Computed values

optB88-vdW run on YLuInSc3Pd6 in Imm2, no. 44 (remark: doubtful: it includes the strain energy of another functional's geometry) finished: energy of mixing from YLu2Sc3Pd6 and YIn2Sc3Pd6 in the Immm structure = 5.153 meV/atom